orthorhombic CaCrO4 (calcium chromate(VI)) (space group Cmcm, No. 63) | r2SCAN shifted to the HSE06 gap | onset of direct absorption at 1 per μm 3.93 eV | calculated onset above band gap 0.25 eV | onset of direct absorption at 10 per μm 4.13 eV | direct absorption at 589 nm 0.00 per μm | efficiency of an ideal solar cell 0.5 μm thick by direct absorption 0.2 %
tetragonal Ru5WTi4 (space group P4/mmm, No. 123) | r²SCAN | formation energy -0.61 eV/atom
monoclinic GeNb2Te4 (space group P2_1/c, No. 14) | r2SCAN+rVV10 | nearest neighbours (Ge–Nb) 2.79 Å | nearest neighbours (Ge–Te) 2.79 Å
tetragonal Al5PtHf (space group P4/mmm, No. 123) | r²SCAN | states at Fermi level with spin-orbit coupling 0.31 per eV per atom | cohesive energy with spin-orbit coupling 4.75 eV/atom
orthorhombic Zn3Pd4Y2 (space group Cmce, No. 64) | r²SCAN | reflectance (450 nm) 48 % | reflectance (550 nm) 55 % | reflectance (633 nm) 59 % | reflectance (650 nm) 60 %
C24H30S2Se4 (space group P-1) | r2SCAN+rVV10 | nearest neighbours (C–H) 1.08 Å | nearest neighbours (C–C) 1.37 Å | nearest neighbours (C–S) 1.71 Å | nearest neighbours (C–Se) 1.91 Å
monoclinic SnPt2Sb3 (space group Pm, No. 6) | r²SCAN | mean Bader basin volume (Pt) 23.6 Å³ | mean Bader basin volume (Sn) 22.0 Å³ | mean Bader basin volume (Sb) 24.2 Å³
popovite (Cu5O10As2) | r²SCAN | electron density of states mass 3.0 m_e | effective density of conduction states at 300 K 1.3e+20 per cm³ | distance to the next conduction band of its spin 0.16 eV | hole mass 5.1 m_e | hole density of states mass 5.8 m_e | effective density of valence states at 300 K 3.5e+20 per cm³